formula & system & functional & remark & result \\
\hline
reaction Ru(acac)2(CO)2* → Ru(CH3C(O)CHC(CH2)O)(acac)(CO)2* + H* on Ru(10-15) & acac: acetylacetonate & harmonic transition-state theory on optB88-vdW//rev-vdW-DF2 & the same calculation in rev-vdW-DF2 missed its lab check on barriers & log₁₀ of the forward rate constant k$_f$ (s⁻¹) at 200 °C 9.5; log₁₀ of the forward rate constant k$_f$ (s⁻¹) at 300 °C 9.9; log₁₀ of the forward rate constant k$_f$ (s⁻¹) at 400 °C 10.3; log10 k$_b$ (s⁻¹ per site, unit coverages) at 300 °C -8.1; log10 of the reactive sticking probability at 300 °C 0.0 \\
bond scission step c-[C(CC)CCHCHCHCH]* → c-[CCCHCHCHCH]* + C2* on Mo(111) & - & harmonic transition-state theory on rev-vdW-DF2 & this method missed its lab check on barriers & log₁₀ of the forward rate constant k$_f$ (s⁻¹) at 200 °C 5.7; log₁₀ of the forward rate constant k$_f$ (s⁻¹) at 300 °C 7.0; log₁₀ of the forward rate constant k$_f$ (s⁻¹) at 400 °C 7.9; log10 k$_b$ (s⁻¹ per site, unit coverages) at 300 °C 1.0 \\
Al(CH$_3$)F(ads) → AlF(ads) + CH$_3$(ads) on Rh(111) & - & harmonic transition-state theory on r2SCAN+rVV10//rev-vdW-DF2 & the same calculation in rev-vdW-DF2 missed its lab check on barriers; the slab's lower magnetic state isn't used & log₁₀ of the forward rate constant k$_f$ (s⁻¹) at 200 °C 12.2; log₁₀ of the forward rate constant k$_f$ (s⁻¹) at 300 °C 12.2; log₁₀ of the forward rate constant k$_f$ (s⁻¹) at 400 °C 12.2; log10 k$_b$ (s⁻¹ per site, unit coverages) at 300 °C 10.3 \\